First-principles data

monoclinic MgAl2SnN4 (space group Pc) was studied in r2SCAN+rVV10, where its formation energy equals -1.11 eV per atom.
The (010) surface of Li2Ga2TiGeO8 (space group P212121) was studied in DFT-r2SCAN, where its surface energy equals 0.98 J/m².